As substituting for Te (site 2 of 3) in Pb2SeTe [Pm] (1 in 6) was studied in r2SCAN meta-GGA, where its unit-cell edge length a equals 6.378 Å, its lattice constant b equals 6.289 Å, its c equals 10.02 Å, its average bond length at the dopant site (6 nearest neighbors) equals 3.035 Å and its ΔV_atom/V_atom equals -3.334 %.

H_{O} (next to 2 Si) in Bi2Si3O9 [P63/m, #176] (1 in every 18 substituted) was studied in r2SCAN meta-GGA, where its substitution energy equals 7.12 eV.

Within r2SCAN meta-GGA, Ta_{V} (next to 2 Ti, 3 V and 9 W) in Ti2V5W5 [P3m1, #156] (1 in every 15 substituted) is found to have a unit-cell edge length a of 4.383 Å, a c of 10.80 Å, an average bond length at the dopant site (14 nearest neighbors) of 2.897 Å and a ΔV_atom/V_atom of 0.867 %.

RuNi4Ga5 (110) [P4/mmm, #123] (d_slab = 6.2 Å) was studied in r2SCAN-L (remark: doubtful: it includes the strain energy of another functional's geometry), where its surface energy per unit area equals 1.12 J/m^2.

The (001) surface of TlPO3 [P21/c] (12.1 Å film) was studied in HSE06 hybrid DFT, where its surface energy per unit area equals 0.12 J/m^2.

A neutral Ru vacancy (site 3 of 7) in Ti3Ta2Nb2Ru7 [Pm] (28-atom cell, from the pure elements) was studied in HSE06 hybrid DFT (remark: doubtful: it includes the strain energy of another functional's geometry), where its formation energy E_f equals 2.97 eV.

SnHgS2 [R-3m] was studied in HSE06 hybrid DFT, where its calculated E_gap equals 0.63 eV.

YInSe3 [R3m, #160] was studied in PET-MAD-S 1.6+D3(BJ) (machine-learned potential), where its formation energy equals -1.44 eV/atom.

Within r2SCAN+SOC, A7 elemental antimony is found to have a mean density of states in a window of roughly ±0.4 eV centred on E_F of 0.162 states/eV per atom.

Hf3NbCN2 (100) [I4mm, #107] (d_slab = 11.2 Å) was studied in BEEF-vdW, where its work function Φ equals 3.35 eV.

Within r2SCAN meta-GGA, a (111)-oriented film of YbTl3 (~8 Å thick, outermost Tl replaced by Pb) (remark: doubtful) is found to have a work function Φ of 3.80 eV.

Ga_{Al} in Hf2Ir2CoNiAl2 [P-4m2, #115] (25% Ga doping) was studied in PBEsol+DMFT, where its max. long-lived d moment (PM state) equals 0.742 μ_B and its largest instantaneous d-shell moment m_inst equals 1.552 μ_B.

CoCu2 (11-20) [P-6m2, #187] (d_slab = 7.4 Å) was studied in r2SCAN+rVV10, where its work function Φ equals 4.52 eV.

Rb2PdSSe (100) [Imm2, #44] (d_slab = 7.4 Å) was studied in r2SCAN+rVV10, where its electron affinity equals 2.22 eV.

Within HSEsol+SOC, a (110)-oriented film of GaGe2Bi (~8 Å thick, outermost Bi replaced by Sb) is found to have a calculated E_gap of 0.00 eV.

The (10-10) surface of GdPt2In [P63/mmc] (11.8 Å film) was studied in HSE06 hybrid DFT (remark: doubtful: it includes the strain energy of another functional's geometry), where its surface energy per unit area equals 1.60 J/m^2.